Computed values

DFT-r2SCAN gives BiCu2F8 in I422, No. 97 a states at Fermi level with spin-orbit coupling of 0.31 per eV per atom.